First-principles data

Formula  Symmetry  System  Functional  Density of states within about 0.4 eV of the Fermi energy [states/eV per atom]
Ru<sub>5</sub>Rh<sub>2</sub>Al<sub>7</sub>  P2/m  Zn substitutional on Al (site 3 of 4), site fraction 1/14  LDA  0.657
TiNbZn<sub>4</sub>  F-43m  neutral antisite Ti on the Zn sublattice, 24-atom supercell  HSE06  0.728